At the r²SCAN level, In$_{4}$Al$_{3}$As$_{2}$Bi$_{5}$ (R3m, #160) (on the lattice of In4Al3As2Sb5) shows a lowest q = 0 optical phonon frequency ν$_{opt}$ (minus sign if imaginary) of 14.12 cm⁻¹.
According to PBEsol+DMFT, LiRhO$_{2}$ (R3m, #160) has a maximum PM-phase persistent d-shell moment of 0.000 μ_B and a largest instantaneous d-shell moment m$_{inst}$ of 0.987 μ_B.
At the r²SCAN level, CdZn$_{4}$S$_{5}$ (R3m, #160) (on the lattice of CdZn4Se5) (remark: without LO-TO splitting) shows a highest phonon wavenumber at q = 0 (without LO–TO splitting) of 289 cm⁻¹.
According to GGA-PBEsol, Mn$_{2}$FeSn$_{3}$ (Cmmm, #65) (remark: without LO-TO splitting) has a highest phonon wavenumber at q = 0 (without LO–TO splitting) of 280 cm⁻¹.